First-principles data

Q: What does r2SCAN give for tetragonal LaZrTi (#129)?
A: The electrons per atom (filled shells, Ti 3d) is 2.9 and the band centre from the Fermi level (filled shells, Ti 3d) is -1.14 eV.

Task: estimate the r2SCAN result for monoclinic AgSeO4 (#15).
Answer: electrons per atom (filled shells, Ag 4d) 9.4, band centre from the valence band top (filled shells, Ag 4d) -3.09 eV, electrons per atom (filled shells, Se 4p) 1.4, band centre from the valence band top (filled shells, Se 4p) -6.36 eV, electrons per atom (filled shells, O 2p) 4.8 and band centre from the valence band top (filled shells, O 2p) -3.40 eV

Task: estimate the r2SCAN result for cubic ZrRuIrAl (#216).
Answer: electrons per atom (filled shells, Zr 4d) 2.9, band centre from the valence band top (filled shells, Zr 4d) -3.48 eV, electrons per atom (filled shells, Ru 4d) 7.5, band centre from the valence band top (filled shells, Ru 4d) -2.59 eV, electrons per atom (filled shells, Ir 5d) 8.0 and band centre from the valence band top (filled shells, Ir 5d) -3.54 eV

Task: estimate the r2SCAN result for tetragonal Sc5ZrIn4 (#123).
Answer: electrons per atom (filled shells, Sc 3d) 1.8, band centre from the Fermi level (filled shells, Sc 3d) -1.32 eV, electrons per atom (filled shells, Zr 4d) 3.2, band centre from the Fermi level (filled shells, Zr 4d) -1.13 eV, electrons per atom (filled shells, In 5s) 1.2 and band centre from the Fermi level (filled shells, In 5s) -5.87 eV

Q: What does r2SCAN give for tetragonal MgWNi6 (#123)?
A: The electrons per atom (filled shells, W 5d) is 5.1, the band centre from the Fermi level (filled shells, W 5d) is -4.21 eV, the electrons per atom (filled shells, Ni 3d) is 8.9 and the band centre from the Fermi level (filled shells, Ni 3d) is -2.37 eV.

Task: estimate the r2SCAN result for Cu3Zn2Al (Cmmm).
Answer: electrons per atom (filled shells, Cu 3d) 9.8, band centre from the Fermi level (filled shells, Cu 3d) -3.78 eV, electrons per atom (filled shells, Zn 3d) 10, band centre from the Fermi level (filled shells, Zn 3d) -7.91 eV, electrons per atom (filled shells, Al 3p) 3.0 and band centre from the Fermi level (filled shells, Al 3p) -4.31 eV

Task: estimate the r2SCAN result for monoclinic Ba8IrPt2Ag (#10).
Answer: electrons per atom (filled shells, Ag 4d) 9.9 and band centre from the Fermi level (filled shells, Ag 4d) -5.14 eV

Q: What does r2SCAN give for scheelite-type PbWO4 (#88)?
A: The electrons per atom (filled shells, Pb 6s) is 1.9, the band centre from the valence band top (filled shells, Pb 6s) is -5.09 eV, the electrons per atom (filled shells, Pb 6p) is 0.8, the band centre from the valence band top (filled shells, Pb 6p) is -3.77 eV, the electrons per atom (filled shells, W 5d) is 3.2 and the band centre from the valence band top (filled shells, W 5d) is -4.18 eV.

Q: What does r2SCAN+U give for monoclinic KTl2UCl6 (#12)?
A: The electrons per atom (filled shells, U 5f) is 3.2, the band centre from the valence band top (filled shells, U 5f) is -0.09 eV, the electrons per atom (filled shells, Cl 3p) is 5.5 and the band centre from the valence band top (filled shells, Cl 3p) is -4.10 eV.

Q: What does r2SCAN+U+rVV10 give for Cs3Cu2CdCl9 (C2/m)?
A: The electrons per atom (filled shells, Cl 3p) is 5.6 and the band centre from the valence band top (filled shells, Cl 3p) is -1.66 eV.

Task: estimate the r2SCAN+U result for Ba3Mn2TaO9 (C2/m).
Answer: electrons per atom (filled shells, Ba 5p) 5.9, band centre from the valence band top (filled shells, Ba 5p) -10.61 eV, electrons per atom (filled shells, Mn 3d) 4.9, band centre from the valence band top (filled shells, Mn 3d) -4.09 eV, electrons per atom (filled shells, Ta 5d) 2.5 and band centre from the valence band top (filled shells, Ta 5d) -4.17 eV

Q: What does r2SCAN+U+rVV10 give for C12H24Ca2CoN6O24 (P-1)?
A: The electrons per atom (filled shells, N 2p) is 2.8, the band centre from the valence band top (filled shells, N 2p) is -5.61 eV, the electrons per atom (filled shells, H 1s) is 0.4 and the band centre from the valence band top (filled shells, H 1s) is -7.25 eV.

Task: estimate the r2SCAN result for hexagonal Ni2Ta9Se6 (#189).
Answer: electrons per atom (filled shells, Ni 3d) 8.6, band centre from the Fermi level (filled shells, Ni 3d) -2.92 eV, electrons per atom (filled shells, Ta 5d) 4.1, band centre from the Fermi level (filled shells, Ta 5d) -2.73 eV, electrons per atom (filled shells, Se 4p) 4.4 and band centre from the Fermi level (filled shells, Se 4p) -4.63 eV

Task: estimate the r2SCAN result for trigonal La2Rh12Sb7 (#147).
Answer: electrons per atom (filled shells, La 5d) 2.2, band centre from the Fermi level (filled shells, La 5d) -2.85 eV, electrons per atom (filled shells, La 4f) 0.2, band centre from the Fermi level (filled shells, La 4f) -1.97 eV, electrons per atom (filled shells, Rh 4d) 8.5 and band centre from the Fermi level (filled shells, Rh 4d) -2.54 eV

Task: estimate the r2SCAN+rVV10 result for triclinic C15H11BrO (#2).
Answer: electrons per atom (filled shells, Br 4p) 5.0 and band centre from the valence band top (filled shells, Br 4p) -2.36 eV

Task: estimate the r2SCAN result for cubic Ce3In (#221).
Answer: electrons per atom (filled shells, Ce 5d) 2.2, band centre from the Fermi level (filled shells, Ce 5d) -1.23 eV, electrons per atom (filled shells, Ce 4f) 1.1, band centre from the Fermi level (filled shells, Ce 4f) -0.37 eV, electrons per atom (filled shells, In 5s) 1.1 and band centre from the Fermi level (filled shells, In 5s) -5.29 eV